Y2V2AlSb [Amm2, no. 38]; PBEsol (remark: not the ground state); atomic volume: 21.2 Å³/atom
Ti2N2O [Cmc21, no. 36]; SevenNet-l3i5 (machine-learned potential); atomic volume: 16.8 Å³/atom